bixbyite In2O3 [Ia-3], Zr on In's site next to interstitial O, charge 0, spin 1/2, on the In site with 6 O at a mean 2.19 Å, about C1 symmetry, nucleus: In with 6 O at 2.10 to 2.23 Å, 2.1 Å from the atom with the most spin
functional: r2SCAN on HSE06 geometries
remark: this charge is never the stable one; the isotropic part lacks core polarization
isotropic hyperfine coupling constant a_iso for ¹¹⁵In: -59.7 MHz
anisotropic ¹¹⁵In hyperfine interaction constant b (A∥ = a + 2b): -1.38 MHz